Computed values

We ran r²SCAN on KVO₂(SO₄)·3H₂O (space group P2₁) and found that its C44 is 14.1 GPa, its C55 is 19.2 GPa, its C66 is 19.3 GPa, its C15 is -3.3 GPa, its C25 is -2.6 GPa and its C35 is 3.4 GPa.

We ran r²SCAN on Ba₂Cr₂OSe₂F₂ (space group I4/mmm) and found that its logarithmic derivative of the magnetic moment with respect to volume is 0.19 and its bulk modulus B is 66.1 GPa.